First-principles data

HgCdTe2 (R3m)
functional: HSE06 hybrid DFT
calculated least direct gap: 0.59 eV
calculated band gap with spin-orbit coupling: 0.29 eV
calculated least direct gap with spin-orbit coupling: 0.29 eV

In₃K₃O₈Os (R3̄m, no. 166)
functional: HSE06 hybrid DFT
calculated least direct gap: 1.80 eV

C₁₅H₁₈O₅S₂ (Cc, no. 9)
functional: HSE06 hybrid DFT
calculated least direct gap: 4.88 eV
calculated band gap with spin-orbit coupling: 4.88 eV

K₂O₆PdRh₂ (C2/m, no. 12)
functional: HSE06 hybrid DFT
calculated least direct gap: 2.46 eV
calculated band gap with spin-orbit coupling: 2.29 eV

Fr2TlCoF6 (Immm)
functional: HSE06 hybrid DFT
calculated least direct gap: 2.84 eV
calculated band gap with spin-orbit coupling: 2.81 eV

NiO₈V₃Zn₂ (C2, no. 5)
functional: HSE06 hybrid DFT
calculated least direct gap: 1.89 eV

CsLiSO₃·2H₂O (Cm, no. 8)
functional: HSE06 hybrid DFT
calculated least direct gap: 6.39 eV
calculated band gap with spin-orbit coupling: 5.90 eV

C₈H₈EuNO₉ (P1̄, no. 2)
functional: HSE06 hybrid DFT
calculated least direct gap: 2.71 eV

BaBi₂Ca₂ (P3̄m1, no. 164)
functional: HSE06 hybrid DFT
calculated least direct gap: 1.73 eV
calculated band gap with spin-orbit coupling: 1.18 eV
calculated least direct gap with spin-orbit coupling: 1.32 eV

As₂O₈VYb (C2/m, no. 12)
functional: HSE06 hybrid DFT
calculated least direct gap: 2.01 eV

Na₂Mn(SO₄)₂·4H₂O (P2₁/c, no. 14)
functional: HSE06 hybrid DFT
calculated least direct gap: 5.61 eV

Cu₄K₂S₉Y₄ (C2/m, no. 12)
functional: HSE06 hybrid DFT
calculated least direct gap: 2.02 eV
calculated band gap with spin-orbit coupling: 1.82 eV